DFT results

amorphous In-Zn-O with In:Zn = 1:2, Zn atom (bonded to 4 O; 3.64 Å from the defect) at interstitial H (charge +1; as a hydroxyl; nearest metals Zn at 2.4 Å, Zn at 2.6 Å, Zn at 2.6 Å, Zn at 2.6 Å and Zn at 2.7 Å); LAK on r²SCAN geometries (remark: such values missed their lab check; a learned potential made the glass; the structure isn't a minimum in HSE06); ⁶⁷Zn quadrupole coupling constant (C_Q): -9.3 MHz
amorphous In-Ga-Zn oxide (In:Ga:Zn = 1:1:2), O atom (bonded to 4 Zn at 1.94 to 2.06 Å), defect-free, quenched sample 5; r²SCAN with semicore states (remark: such values missed their lab check; a learned potential made the glass); nuclear quadrupole coupling constant C_Q of ¹⁷O: 2.86 MHz